cesium palladium oxide (Cs<sub>2</sub>PdO<sub>2</sub>) in Cmc2<sub>1</sub>, #36 was studied in r2SCAN (remark: without LO-TO splitting), where its highest phonon wavenumber at q = 0 (without LO–TO splitting) equals 498 cm^-1.

Within PBEsol, tantalum titanium carbide (TaTi<sub>5</sub>C<sub>3</sub>) in P31m, #157 is found to have a ΔH<sub>f</sub> of -0.66 eV per atom.